Calculated properties

Calculations on amorphous Hf44Si35Al21 oxide with r2SCAN with HSE06's shift (remark: a learned potential made the glass) yield a computed Tauc band gap of 5.99 eV and a real part of the refractive index at 633 nm of 1.788.
Calculations on amorphous germanium-silicon-sulfur (22 at.% Ge, 44 at.% Si and 34 at.% S) with r2SCAN with HSE06's shift (remark: a learned potential made the glass; this method failed a lab check: Tauc gap, between like materials) yield a computed Tauc band gap of 1.37 eV.
Calculations on a-Y20.9Sr10Hf9.2O59.8 with r2SCAN with HSE06's shift (remark: a learned potential made the glass) yield a computed Tauc band gap of 5.18 eV and a real part of the refractive index at 633 nm of 1.952.
Calculations on melt-quenched amorphous (SnO2)0.703(WO3)0.216(Ga2O3)0.081 with r2SCAN with HSE06's shift (remark: a learned potential made the glass) yield a computed Tauc band gap of 3.31 eV and a real part of the refractive index at 633 nm of 2.027.
Calculations on amorphous Ge24Ag19Se37S20 with r2SCAN with HSE06's shift (remark: a learned potential made the glass; this method failed a lab check: Tauc gap, between like materials) yield a computed Tauc band gap of 1.24 eV.
With r2SCAN with HSE06's shift, we obtain for a-Ta16.2Si8.4Al3.4Zr3.1O68.8 (remark: a learned potential made the glass) a computed Tauc band gap of 4.91 eV and a real part of the refractive index at 633 nm of 1.890.
Calculations on a-InSi2Te7 with r2SCAN with HSE06's shift (remark: a learned potential made the glass; this method failed a lab check: Tauc gap, between like materials) yield a computed Tauc band gap of 1.02 eV.
Calculations on amorphous germanium-antimony-tellurium (22 at.% Ge, 16 at.% Sb and 62 at.% Te) with r2SCAN with HSE06's shift (remark: a learned potential made the glass; this method failed a lab check: Tauc gap, between like materials) yield a computed Tauc band gap of 0.552 eV.
With r2SCAN with HSE06's shift, we obtain for a-Al34.8Ti4.3O60.9 (remark: a learned potential made the glass) a computed Tauc band gap of 4.37 eV and a real part of the refractive index at 633 nm of 1.773.
With r2SCAN with HSE06's shift, we obtain for a-Al23.3Sc13.4Hf2.8O60.6 (remark: a learned potential made the glass) a computed Tauc band gap of 5.71 eV and a real part of the refractive index at 633 nm of 1.862.
Calculations on amorphous Sn56Ga19Zn16In9 oxide with r2SCAN with HSE06's shift (remark: a learned potential made the glass) yield a computed Tauc band gap of 2.39 eV and a real part of the refractive index at 633 nm of 2.046.
With r2SCAN with HSE06's shift, we obtain for a-Hf5.7Te27.7O66.7 (remark: a learned potential made the glass) a computed Tauc band gap of 3.65 eV and a real part of the refractive index at 633 nm of 2.154.